Computed values

- GaAl4As5 in I-4, (100) surface, d_slab = 9.0 Å: PBEsol γ_surf 1.25 J m-2
- Ti2N2O in Cmc2_1, (010) surface, d_slab = 9.1 Å: MACE-MPA-0 (machine-learned potential) γ_surf 1.22 J m-2
- Al2GaAs3 in I-4m2, (100) surface, d_slab = 8.0 Å: PBEsol γ_surf 0.77 J m-2
- Zn5SSe3Te in Imm2, (010) surface, 4.0 Å film: PBEsol γ_surf 0.33 J m-2
- Fe3Ni in Fm-3m, (110) surface, 7.9 Å film: PET-OMat-S (machine-learned potential) γ_surf 2.17 J m-2
- In2GaAsSb2 in Imm2, (010) surface, 19.9 Å film: r2SCAN+rVV10 (remark: doubtful: it includes the strain energy of another functional's geometry) γ_surf 0.59 J m-2
- orthorhombic PdSn, (010) surface, d_slab = 4.0 Å: LDA (remark: doubtful: it includes the strain energy of another functional's geometry) γ_surf 1.31 J m-2
- C49 TiSi2 in Cmcm, (100) surface, d_slab = 5.3 Å: r2SCAN γ_surf 2.22 J m-2
- Ti2CN in P4/mmm, (110) surface, 4.2 Å film: PBEsol γ_surf 1.81 J m-2
- ScCu3In2O6 in C2/m, (010) surface, d_slab = 4.9 Å: PBEsol γ_surf 1.02 J m-2
- Ta3CN2 in Amm2, (010) surface, d_slab = 4.6 Å: PET-MAD-S 1.6 (machine-learned potential) γ_surf 3.14 J m-2
- MgZnSe2 in P3m1, (11-20) surface, d_slab = 6.1 Å: PBEsol γ_surf 0.43 J m-2
- MoCrAl in I4mm, (110) surface, 4.4 Å film: r2SCAN (remark: doubtful: it includes the strain energy of another functional's geometry) γ_surf 2.26 J m-2
- GaAl2P3 in Cc, (010) surface, 5.8 Å film: SevenNet-l3i5+D3(BJ) (machine-learned potential) γ_surf 1.14 J m-2
- Pb4SnS4Se in I4mm, (100) surface, d_slab = 4.3 Å: PBE γ_surf 0.16 J m-2
- Al2SeS in Pmn2_1, (100) surface, d_slab = 9.4 Å: PBE γ_surf 0.57 J m-2